Computed values

[HISS] O vacancy plus added NH near the interface between amorphous HfO2 and the amorphous In2O3 beneath it, 0.0 Å into the amorphous HfO2 from interface 1 (remark: one site in one model; a lower structure may be missing; the passivant doesn't stay bonded at the defect; includes a wider rearrangement of the stack; its depth differs with its charge; not checked against measurements): binding energy EB relative to the NH radical in vacuum (electron chemical potential at the VBM of amorphous In2O3, positive means bound) = 6.10 eV, NH binding energy referenced to the isolated radical (Fermi level at the center of the amorphous In2O3 bandgap, positive if favorable) = 3.14 eV